Within optB86b-vdW on r²SCAN geometries, interstitial Zn (Zn_{i}) in niobium(IV) carbide (NbC) (Fm-3m) (remark: not checked against measurements) is found to have a solution energy (against bulk Zn) of 7.08 eV.